DFT results

bare Ru(0001) versus amorphous Si3N4 with 4.3 NH2 and 4.3 NH per nm², initial uptake of tetrakis(dimethylamido)titanium after the inhibitor bis(dimethylamino)dimethylsilane (100 Pa; a full layer wherever it stays), precursor at 10 Pa
functional: transition-state theory on rev-vdW-DF2//r2SCAN+rVV10 (no better than guessing on published processes)
remark: this method missed its lab check on sticking probabilities; first steps on ideal surfaces, not a film's selectivity; one patch of a glass that a learned potential made; the slab has a lower form; this approach missed its lab check on selectivity; uptake on Ru(0001) may be too high
log10 of the uptake selectivity for Ru(0001) over Si3N4 (ratio of rates) at 150 °C: -14.9
log10 of the uptake selectivity for Ru(0001) over Si3N4 (ratio of rates) at 250 °C: -12.6
log10 of the uptake selectivity for Ru(0001) over Si3N4 (ratio of rates) at 350 °C: -11.0